First-principles data

PBEsol gives SrAg2GaGe (Imm2) a formation enthalpy of -0.34 eV per atom.

RPA@r2SCAN gives Ta2Zr2GeSi (P4mm) a formation enthalpy of -0.28 eV per atom.

LDA gives tetragonal Ti4MoAl3 (No. 139) (remark: doubtful: it includes the strain energy of another functional's geometry) a formation enthalpy of -0.35 eV per atom.

optPBE-vdW gives monoclinic Hf2Zr2Se4STe3 (No. 6) a formation enthalpy of -1.23 eV per atom.

LDA predicts that tetragonal Li2CuPS4 (No. 82) has a formation enthalpy of -0.86 eV per atom.

PBEsol+D3(BJ) gives orthorhombic Sr3CaTe4 (No. 65) a formation enthalpy of -1.83 eV per atom.

r2SCAN+D3(BJ) gives Cs4BeAs2 (R-3m) (remark: doubtful: it includes the strain energy of another functional's geometry) a formation enthalpy of -0.56 eV per atom.

PBEsol gives hexagonal Sc3PdGa3Ge2 (No. 189) a formation enthalpy of -0.79 eV per atom.